Computed values

We ran r2SCAN+rVV10 on non-crystalline La0.6Zr0.4O1.46N0.16 (remark: a learned potential made the glass) and found that its harmonic heat capacity (500 K) is 0.415 J/(g K) and its harmonic heat capacity (600 K) is 0.425 J/(g K).

We ran r²SCAN on a-Zr71Ta19Cu10 (remark: a learned potential made the glass; some cells are partly ordered) and found that its harmonic heat capacity (100 K) is 0.177 J/(g K), its harmonic heat capacity (150 K) is 0.206 J/(g K), its harmonic heat capacity (200 K) is 0.219 J/(g K), its harmonic heat capacity (250 K) is 0.225 J/(g K), its harmonic heat capacity (300 K) is 0.228 J/(g K) and its harmonic heat capacity (400 K) is 0.232 J/(g K).

We ran r2SCAN+rVV10 on non-crystalline TiO2-doped Al2O3 (24.6 mol% TiO2) (remark: a learned potential made the glass) and found that its harmonic heat capacity (100 K) is 0.214 J/(g K), its harmonic heat capacity (150 K) is 0.385 J/(g K), its harmonic heat capacity (200 K) is 0.538 J/(g K), its harmonic heat capacity (250 K) is 0.663 J/(g K), its harmonic heat capacity (300 K) is 0.761 J/(g K) and its harmonic heat capacity (400 K) is 0.895 J/(g K).

When non-crystalline C0.56H0.44 (2.476 g/cm3) is calculated with r2SCAN+rVV10 (remark: a learned potential made the glass; the glass is under strong stress), the harmonic heat capacity (500 K) is 1.56 J/(g K) and the harmonic heat capacity (600 K) is 1.85 J/(g K).

When non-crystalline Nb2O5-TiO2-Ga2O3 (42.5 mol% TiO2 and 11.8 mol% Ga2O3, balance Nb2O5) is calculated with r2SCAN+rVV10 (remark: a learned potential made the glass), the harmonic heat capacity (100 K) is 0.209 J/(g K), the harmonic heat capacity (150 K) is 0.321 J/(g K), the harmonic heat capacity (200 K) is 0.408 J/(g K), the harmonic heat capacity (250 K) is 0.473 J/(g K), the harmonic heat capacity (300 K) is 0.522 J/(g K) and the harmonic heat capacity (400 K) is 0.587 J/(g K).

We ran r2SCAN+rVV10 on a-Hf₀.₅₅Si₀.₃₄Al₀.₁₁OxNy (N/(N+O) = 0.5) (remark: a learned potential made the glass) and found that its harmonic heat capacity (500 K) is 0.401 J/(g K) and its harmonic heat capacity (600 K) is 0.420 J/(g K).

When non-crystalline Ge37Te29Se21Sn13 is calculated with r2SCAN+rVV10 (remark: a learned potential made the glass), the harmonic heat capacity (100 K) is 0.200 J/(g K), the harmonic heat capacity (150 K) is 0.229 J/(g K), the harmonic heat capacity (200 K) is 0.241 J/(g K), the harmonic heat capacity (250 K) is 0.248 J/(g K), the harmonic heat capacity (300 K) is 0.251 J/(g K) and the harmonic heat capacity (400 K) is 0.255 J/(g K).

When a-W62B38 is calculated with r²SCAN (remark: a learned potential made the glass), the harmonic heat capacity (500 K) is 0.194 J/(g K) and the harmonic heat capacity (600 K) is 0.198 J/(g K).

We ran r2SCAN+rVV10 on amorphous Si54B36Zn10 oxide (remark: a learned potential made the glass; the cells have voids) and found that its harmonic heat capacity (500 K) is 0.973 J/(g K) and its harmonic heat capacity (600 K) is 1.04 J/(g K).

We ran r2SCAN+rVV10 on non-crystalline SiO2-La2O3-TiO2-B2O3 (18.2 mol% La2O3, 12.1 mol% TiO2 and 3 mol% B2O3, balance SiO2) (remark: a learned potential made the glass) and found that its harmonic heat capacity (500 K) is 0.638 J/(g K) and its harmonic heat capacity (600 K) is 0.671 J/(g K).

When non-crystalline TiO2/La2O3-doped HfO2 (14.9 mol% TiO2 and 6.4 mol% La2O3) is calculated with r2SCAN+rVV10 (remark: a learned potential made the glass), the harmonic heat capacity (500 K) is 0.353 J/(g K) and the harmonic heat capacity (600 K) is 0.364 J/(g K).

We ran r2SCAN+rVV10 on amorphous Sb42As11Se47 (remark: a learned potential made the glass) and found that its harmonic heat capacity (100 K) is 0.198 J/(g K), its harmonic heat capacity (150 K) is 0.227 J/(g K), its harmonic heat capacity (200 K) is 0.240 J/(g K), its harmonic heat capacity (250 K) is 0.246 J/(g K), its harmonic heat capacity (300 K) is 0.250 J/(g K) and its harmonic heat capacity (400 K) is 0.253 J/(g K).

We ran r2SCAN+rVV10 on non-crystalline Al0.6Si0.25Sc0.15O0.65N0.65 (remark: a learned potential made the glass) and found that its harmonic heat capacity (100 K) is 0.206 J/(g K), its harmonic heat capacity (150 K) is 0.368 J/(g K), its harmonic heat capacity (200 K) is 0.514 J/(g K), its harmonic heat capacity (250 K) is 0.634 J/(g K), its harmonic heat capacity (300 K) is 0.731 J/(g K) and its harmonic heat capacity (400 K) is 0.868 J/(g K).

We ran r2SCAN+rVV10 on non-crystalline Al2O3-La2O3-TiO2 (14.8 mol% La2O3 and 14.8 mol% TiO2, balance Al2O3) (remark: a learned potential made the glass) and found that its harmonic heat capacity (100 K) is 0.202 J/(g K), its harmonic heat capacity (150 K) is 0.334 J/(g K), its harmonic heat capacity (200 K) is 0.446 J/(g K), its harmonic heat capacity (250 K) is 0.536 J/(g K), its harmonic heat capacity (300 K) is 0.607 J/(g K) and its harmonic heat capacity (400 K) is 0.702 J/(g K).

We ran r²SCAN on a-Fe82B14Si4 (remark: a learned potential made the glass) and found that its harmonic heat capacity (100 K) is 0.234 J/(g K), its harmonic heat capacity (150 K) is 0.333 J/(g K), its harmonic heat capacity (200 K) is 0.391 J/(g K), its harmonic heat capacity (250 K) is 0.427 J/(g K), its harmonic heat capacity (300 K) is 0.449 J/(g K) and its harmonic heat capacity (400 K) is 0.475 J/(g K).

When non-crystalline HfO2-La2O3-Al2O3 (24.3 mol% La2O3 and 7.2 mol% Al2O3, balance HfO2) is calculated with r2SCAN+rVV10 (remark: a learned potential made the glass), the harmonic heat capacity (500 K) is 0.355 J/(g K) and the harmonic heat capacity (600 K) is 0.365 J/(g K).

We ran r2SCAN+rVV10 on amorphous As13Te87 (remark: a learned potential made the glass) and found that its harmonic heat capacity (100 K) is 0.174 J/(g K), its harmonic heat capacity (150 K) is 0.190 J/(g K), its harmonic heat capacity (200 K) is 0.197 J/(g K), its harmonic heat capacity (250 K) is 0.200 J/(g K), its harmonic heat capacity (300 K) is 0.202 J/(g K) and its harmonic heat capacity (400 K) is 0.204 J/(g K).

When non-crystalline SnO2-Ga2O3-In2O3-ZnO (18.6 mol% Ga2O3, 17.9 mol% ZnO and 9.6 mol% In2O3, balance SnO2) is calculated with r2SCAN+rVV10 (remark: a learned potential made the glass), the harmonic heat capacity (100 K) is 0.173 J/(g K), the harmonic heat capacity (150 K) is 0.257 J/(g K), the harmonic heat capacity (200 K) is 0.323 J/(g K), the harmonic heat capacity (250 K) is 0.372 J/(g K), the harmonic heat capacity (300 K) is 0.408 J/(g K) and the harmonic heat capacity (400 K) is 0.454 J/(g K).

We ran r2SCAN+rVV10 on non-crystalline Te49Se26As25 (remark: a learned potential made the glass) and found that its harmonic heat capacity (100 K) is 0.192 J/(g K), its harmonic heat capacity (150 K) is 0.217 J/(g K), its harmonic heat capacity (200 K) is 0.228 J/(g K), its harmonic heat capacity (250 K) is 0.234 J/(g K), its harmonic heat capacity (300 K) is 0.237 J/(g K) and its harmonic heat capacity (400 K) is 0.240 J/(g K).

We ran r2SCAN+rVV10 on amorphous Ta54Lu35Al11 oxide (remark: a learned potential made the glass) and found that its harmonic heat capacity (100 K) is 0.127 J/(g K), its harmonic heat capacity (150 K) is 0.185 J/(g K), its harmonic heat capacity (200 K) is 0.230 J/(g K), its harmonic heat capacity (250 K) is 0.264 J/(g K), its harmonic heat capacity (300 K) is 0.290 J/(g K) and its harmonic heat capacity (400 K) is 0.324 J/(g K).

We ran r2SCAN+rVV10 on amorphous Sn74Zn17Ge9 oxide (remark: a learned potential made the glass) and found that its harmonic heat capacity (500 K) is 0.466 J/(g K) and its harmonic heat capacity (600 K) is 0.482 J/(g K).

We ran r²SCAN on non-crystalline Ni65Hf16N10Co9 (remark: a learned potential made the glass) and found that its harmonic heat capacity (500 K) is 0.324 J/(g K) and its harmonic heat capacity (600 K) is 0.328 J/(g K).

When non-crystalline C53B47 (2.710 g/cm3) is calculated with r2SCAN+rVV10 (remark: a learned potential made the glass), the harmonic heat capacity (500 K) is 1.47 J/(g K) and the harmonic heat capacity (600 K) is 1.63 J/(g K).

We ran r²SCAN on a-Fe77P18Cr5 (remark: a learned potential made the glass) and found that its harmonic heat capacity (500 K) is 0.470 J/(g K) and its harmonic heat capacity (600 K) is 0.475 J/(g K).